Calculated properties

HSE06 ΔSCF on r²SCAN+rVV10 geometries predicts that a C atom (bonded to 3 H and C) of intact adsorbed EtSH on clean monoclinic HfO2(001) surface (coverage = 0.95/nm2) (remark: its lab check passed, but had no case like this; the surface is metastable, as it has a lower form; at best metastable, as a reacted form is lower) has a C 1s core-electron binding energy (CEBE) from the adsorbate-free substrate's vacuum level on a scale anchored to one measured line of 290.77 eV. DFT (r2SCAN) predicts that zinc blende Ga0.75Sc0.25N doped with 2.08% In on the cation sites (zero external stress, random alloy modelled by one Ga35Sc12InN48 SQS) (remark: not checked against measurements) has a cell length a of 4.603 Å. HSE06 on r²SCAN geometries gives selenium on a nitrogen site at an I2-type (0001) stacking fault in indium mononitride (P6_3mc) (in the q = +1 charge state) (remark: not checked against measurements) a dopant segregation energy at the site closest to the fault plane, taken from the side of the polar fault with the lower dopant energy, negative values meaning segregation is favored of -0.058 eV and a dopant segregation energy at the most favorable site near the fault, taken from the side of the polar fault with the lower dopant energy, negative values meaning segregation is favored of -0.054 eV. hybrid DFT (HSE06) gives substitutional Rh on the Si site (RhSi) in β-trisilicon tetranitride (P6_3/m) (total magnetic moment 1 μB for q = -4 and 0 μB for q = -5) (remark: an unsure charge correction; such barriers missed their lab check, and real ones can be far lower) a height of the crossing point above the initial-state minimum in the configuration coordinate diagram, electron capture at q = -4 of 0.16 eV and a Marcus barrier height for electron trapping at the defect with charge -4 of 0.15 eV. r²SCAN+rVV10 gives the etch step (*O)SiF3 + HCl(g) → *OH + SiClF3(g) (HCl breaking the last Si-O back bond; once the site has reacted with 1 HF) on non-crystalline SiO2 bearing 4.1 fluorine atoms per nm² (initial d(Si-F) = 1.56, 1.57, 1.57 Å and d(Si-O) = 1.61 Å at the reacting Si, 1.61 Å bond broken, cell area 1.45 nm²) (remark: one patch of a glass that a learned potential made; one site of one small amorphous model; the surface is metastable, as it has a lower form) a Si-Cl distance at the transition state (a bond that the reaction forms) of 2.38 Å, a O-H distance at the transition state (a bond that the reaction forms) of 1.13 Å, a chlorine–hydrogen separation in the transition state for the bond that breaks of 1.65 Å, a silicon–oxygen separation in the transition state for the bond that breaks of 1.77 Å and a TS imaginary frequency (lower bound) of 428 cm-1. r²SCAN on r²SCAN+rVV10 geometries gives one H2 molecule in amorphous SiCN:H dielectric whose H atomic fraction is 21% (represented by Si46N32C26H28) (min.-energy site, 1 cell, d(center–nearest atom) = 2.15 Å in pristine glass, min. contact d(H···H) = 2.15 Å) (remark: not checked against measurements; the glass is a bond-switching model; for the intact gas, which may also react with the glass) an E(host + dissolved gas) − E(host) − E(free gas) of -0.02 eV. DD-RSH-CAM predicts that W on Al's site in AlSb (F-43m) has a nearest-neighbour W–Sb distance, charge state +1 of 2.67 Å, a tungsten displacement from the lattice site in the +1 charge state of 0.09 Å, a nearest-neighbour W–Sb distance, charge state 0 of 2.69 Å, a tungsten displacement from the lattice site in the 0 charge state of 0.08 Å, a nearest-neighbour W–Sb distance, charge state -1 of 2.70 Å and a tungsten displacement from the lattice site in the -1 charge state of 0.03 Å. DFT (PBEsol) gives a single Ru adatom on Rh(111) under 3% of biaxial compression (remark: not checked against measurements) a lowest hopping diffusion barrier of 0.142 eV. scalar-relativistic PBE0 predicts that an isolated pair of neutral As and W atoms (lowest electronic state found, relative to the separate atoms) (remark: not checked against measurements; lacks spin-orbit coupling, which matters here) has an interaction energy ΔE_int at 1.6 Å of 9.883 eV, an interaction energy ΔE_int at 1.8 Å of 0.962 eV, an interaction energy ΔE_int at 2 Å of -2.415 eV and an interaction energy ΔE_int at 2.2 Å of -3.247 eV. r²SCAN-D4/SMD//B3LYP-D4 predicts that the Si–H bond-breaking reaction of the model silicon cluster Si(SiH3)(OH)2-H with OH⁻ in water (associative pathway, 3 additional explicit waters, etchant concentration 1 mol/L) (remark: this method missed its lab check) has a Gibbs free energy of the reactant complex relative to the separated reactants at 25 °C of -18.7 kJ/mol, a free energy of the Si–O bond-forming transition state TS1 relative to the isolated reactants at 25 °C of 25.8 kJ/mol, a ΔG for forming the first intermediate, an adduct, from the separate reactants at 25 °C of 7.2 kJ/mol, a ΔG‡(TS2) with respect to the separated reactants for Si–H bond scission at 25 °C of 19.8 kJ/mol, a Gibbs free energy of the second intermediate (bond cleaved, new group on the central atom) relative to the separated reactants at 25 °C of -10.6 kJ/mol and a ΔG(separated reactants → H-transfer TS3) at 25 °C of -9.6 kJ/mol. r²SCAN ΔSCF predicts that a complex of substitutional F on the O site and a Sn monovacancy (FO–VSn) in cassiterite (tin(IV) oxide) (charge -3, atom: Sn with 5 O at 1.93 to 2.11 Å and 1 F at 2.08 Å, 2.1 Å from the defect) (remark: such values missed their lab check, which had only other elements) has a Sn 3d XPS chemical shift relative to the defect-free host of -0.98 eV, an initial-state term of ΔEB(Sn 3d) (defective minus perfect crystal) of -1.03 eV and a final-state contribution to the Sn 3d core-level shift relative to the perfect crystal of 0.05 eV. DD-PBE0 on HSE06 geometries gives a Hf monovacancy (VHf) in hafnon (hafnium(IV) silicate) (charge +2, spin 1, about C2 symmetry, nucleus: Si with 4 O at 1.62 to 1.63 Å, 3.38 Å from the atom with the most spin) (remark: the state is in doubt; the isotropic part lacks core polarization) an isotropic part of the ²⁹Si hyperfine tensor of 1.60 MHz and a b(²⁹Si) (A∥ = a + 2b) of -0.30 MHz.